DFT results

| formula | space group | theory | formation energy per atom [eV atom⁻¹] |
|---|---|---|---|
| Sn₂Pb₄Sb₂O₁₃ | C222₁ | r2SCAN | -1.6 |
| Ir₃Co₂Fe₃ | P4/mmm | r2SCAN | -0.1 |
| Y3O2Cl | P63/mmc | r2SCAN | -2.5 |
| CdMn5Al4As4Se6 | Pm | r2SCAN | -0.8 |
| In₂AgLa₃Se₈ | Cmc2₁ | r2SCAN | -1.5 |
| Be2Si7S16 | I-42m | HSE06 | -0.8 |
| Y₂GeI₂ | R3̄m | r²SCAN+D4 | -1.4 |
| PtMgCu₂O₄ | Cmmm | r²SCAN+U | -1.3 |
| PbAg₆Br₈ | Fm3̄m | r²SCAN+rVV10 | -0.5 |
| NbHfONS₂ | P2₁ | r2SCAN | -1.9 |
| Ga₄Ge₃SiO₈N₄ | P2 | r2SCAN | -1.4 |
| MnBiO₃ | R3 | r²SCAN+U | -1.7 |
| MgHf9Ga2Sb4 | I-42m | r²SCAN+rVV10 | -0.6 |
| CaTe₂ | Pa3̄ | r²SCAN+rVV10 | -1.2 |
| HfZr2TiPt4 | Pm | r2SCAN | -1.1 |
| Zn₂CdMgP₄ | P2₁ | r2SCAN | -0.3 |